Calculations on 2L-ScTe3 with r2SCAN+rVV10 (remark: this method failed a lab check: work of separation) yield a work of separation of 0.389 J/m².
With r2SCAN+rVV10 with HSE06 band edges, we obtain for LiH(100) [Fm-3m] grown on PbTiO3(100) [Pm-3m] a valence offset (film less substrate) of 0.945 eV and a conduction offset (film less substrate) of 2.20 eV.
Calculations on the MgF2(101) [P4_2/mnm]/CaAl4O7(100) [C2/c] interface with r2SCAN+rVV10 yield a work of separation of 0.940 J/m², a shortest distance across of 1.85 Å and an interface dipole of 1.44 eV.
Calculations on ordered In0.5Al0.5N in Pna2_1 with HSE06 with spin-orbit coupling where it matters, at 300 K yield a density-of-states mass of the electrons in HSE06 of 0.23 mₑ.
With r2SCAN+rVV10, we obtain for the TaIr3(110) [Pm-3m]/LaAlO3(10-14) [R-3c] interface (remark: this method failed a lab check: work of separation) a work of separation of 2.65 J/m².
With DFT-r2SCAN, we obtain for the ZnS(001)/Pd interface an interface energy of 0.805 J/m².
With r2SCAN+rVV10, we obtain for the V(110)–TiO2(100) (rutile structure) interface a spacing of 1.24 Å.
With r2SCAN+rVV10, we obtain for the BaSe(100) [Fm-3m]/Y6WO12(11-20) [R-3] interface a work of separation of 0.921 J/m², a shortest distance across of 2.57 Å and an interface dipole of 1.28 eV.
With r2SCAN+rVV10, we obtain for the Pt2Si(112) [I4/mmm]/Si3N4(10-10) [P6_3/m] interface, fit 2 a shortest distance across of 1.72 Å and an interface dipole of -0.829 eV.
With r2SCAN+rVV10, we obtain for the ZrRh3(100) [Pm-3m]/MgO(100) [Fm-3m] interface (remark: this method failed a lab check: work of separation) a work of separation of 1.09 J/m².
Calculations on the Ge(110)/MoN interface with r2SCAN with HSE06 band edges (remark: this method failed a lab check: a barrier's change between two nitrides or other such compounds on Si or Ge) yield an electron barrier of 0.625 eV and a hole barrier of 0.0277 eV.
Calculations on I4/mmm BaO2(110) on P63mc CdS(10-10) with r2SCAN+rVV10 with HSE06 band edges yield a valence offset (film less substrate) of 0.286 eV and a conduction offset (film less substrate) of 1.95 eV.
With r2SCAN+rVV10 with HSE06 band edges, we obtain for Fm-3m KF(100) on P-1 HfZrO4(001) [baddeleyite (001)] a valence offset (film less substrate) of -2.22 eV and a conduction offset (film less substrate) of 0.808 eV.
With DFT-r2SCAN, we obtain for Ta6Ni7 in R-3m a formation energy of -0.26 eV per atom.
With r2SCAN+rVV10, we obtain for the MoC(10-10) [P-6m2]/ZnSb2O6(100) [P4_2/mnm] interface a shortest distance across of 1.28 Å and an interface dipole of -1.09 eV.
Calculations on Fm-3m Au(110) on Pm-3m CsPbBr3(110), fit 2 with r2SCAN+rVV10 with HSE06 band edges (remark: this method failed a lab check: a barrier's change between two metals on one substrate) yield a hole barrier of 0.756 eV.
With DFT-r2SCAN, we obtain for K2BaCaNb2O8 in P-3m1 a density of 3.93 g/cm³, an energy above competing phases of 27 meV/atom and a cohesive energy of 5.85 eV/atom.
With r2SCAN+rVV10, we obtain for Fd-3m Ca2Ta2O7(100) on Fd-3m C(100) a shortest distance across of 1.24 Å.
With r2SCAN+rVV10 with HSE06 band edges, we obtain for Rb2O(100) [Fm-3m] grown on Ca3BiN(110) [Pm-3m], fit 3 a valence offset (film less substrate) of -2.02 eV and a conduction offset (film less substrate) of 0.0190 eV.
Calculations on α-cristobalite silicon(IV) oxide with DFT-r2SCAN yield a density of 2.31 g/cm³, an energy above competing phases of 7 meV/atom and a cohesive energy of 6.46 eV/atom. As measured, it has a density of 2.3 g/cm³ (low cristobalite, 296 K) and a cohesive energy of 6.4 eV per atom (α-cristobalite).
With HSE06 with spin–orbit coupling, we obtain for the InxGa1−xAs (x = 0.5)/In0.9375Ga0.0625As0.625P0.375 heterojunction on InP(001) an electron barrier from the first layer into the second of -0.000587 eV, a hole barrier from the first layer into the second of 0.0678 eV, a calculated first layer's gap of 0.652 eV and a calculated second layer's gap of 0.719 eV.
Calculations on Ge(110) [Fd-3m] grown on Ga2Se3(010) [Cc] with r2SCAN+rVV10 with HSE06 band edges yield a valence offset (film less substrate) of 1.72 eV and a conduction offset (film less substrate) of 0.335 eV.
Calculations on the InGaAs2(001)/Rh interface with DFT-r2SCAN yield an interface energy of 0.0860 J/m².
Calculations on Fm-3m Ca(110) on I4/mmm NbPd3(112), fit 3 with r2SCAN+rVV10 yield a work of separation of 2.27 J/m², a shortest distance across of 2.51 Å and a contact potential of -2.00 eV.
With DFT-r2SCAN, we obtain for FeB-type YPt a shear modulus of 36 GPa and a Young's modulus of 96 GPa.
With r2SCAN+rVV10 with HSE06 band edges, we obtain for NaBr(100) [Fm-3m] grown on Li2Se(110) [Fm-3m], fit 2 a valence offset (film less substrate) of -2.29 eV and a conduction offset (film less substrate) of -0.632 eV.
With r2SCAN with HSE06 band edges, we obtain for Ir3W on amorphous ZrO2 (remark: a learned potential made the glass; doubtful) a hole barrier of 3.29 eV.
Calculations on SrZnO2 in Pnma (partner: Pt(111)) with r2SCAN+rVV10 yield a work of adhesion to Pt(111) by r2SCAN+rVV10 of 1.29 J/m².
Calculations on the ZnS(110)/Tl interface with r2SCAN with HSE06 band edges (remark: this method failed a lab check: a barrier's change between two contacts on one III–V crystal; this method failed a lab check: a barrier's change between two nitrides or other such compounds on Si or Ge) yield an electron barrier of 1.74 eV and a hole barrier of 1.62 eV.
Calculations on Co3Ni in Pmma with DFT-r2SCAN yield a bulk modulus of 227 GPa.
With r2SCAN+rVV10, we obtain for the MgCl2(0001) [P-3m1]/InSb(110) [F-43m] interface a work of separation of 0.138 J/m², a shortest distance across of 3.76 Å and an interface dipole of -0.0913 eV.
With r2SCAN+rVV10, we obtain for Pm-3m HfRu(100) on Fm-3m LiH(100) a shortest distance across of 1.78 Å and an interface dipole of 2.07 eV.